First-principles data

Formula & System & Method & Remark & a-axis Born effective charge averaged over the Ta atoms [e] & Average Z*$_{bb}$(Ta) [e] & Average c-axis Born charge of tantalum [e] & a-axis Born effective charge averaged over the O atoms [e] & Average Z*$_{bb}$(O) [e] & Average c-axis Born charge of oxygen [e] \\
\hline
TiO$_{2}$:Gd,Ta (rutile, 1 Gd_Ti + 1 Ta_Ti in 8 f.u.) & most stable of the configurations tested, unstressed P1 structure, axes as in ideal rutile with a ≤ b & PBEsol on r2SCAN+rVV10 geometries & not checked against measurements & 6.76 & 6.99 & 8.48 & -2.81 & -2.80 & -3.40 \\